Computed values

r²SCAN predicts that Be atom migration along the coincidence-matched Rh(111)/TiN(111) heterointerface with Ti-terminated TiN (periodic interface cell with 16:13 surface cells, 13.9° between the lattices, TiN strain -0.4% × -0.4%) (remark: this method missed its lab check; an idealized interface; metastable, as the host can rebuild around the defect) has a relative stability of the Be_Rh–V_Rh pair (energy above the most stable Be state there) of 1.42 eV.